Simulation summary

compound  case  functional  remark  QCC C_Q for In-115 [MHz]  quadrupole asymmetry parameter η
glassy InGaZnO4  In atom (with a share of the trapped electrons; neighbours O at 2.08, 2.17 and 2.26 Å; nearest metal Ga at 2.64 Å; 1.57 Å from the defect) at an O vacancy holding one H (charge -1; as H on metal; the missing O was bonded to 1 In, 1 Ga and 1 Zn; nearest metals In at 1.6 Å, Ga at 1.7 Å, Zn at 2.5 Å, Zn at 2.7 Å and Ga at 3.7 Å)  HSE06 on r²SCAN geometries  such values missed their lab check, which had only other elements; a learned potential made the glass; metals trap two of the electrons, and in HSE06 such forms are almost never as stable as charge +1  383  0.78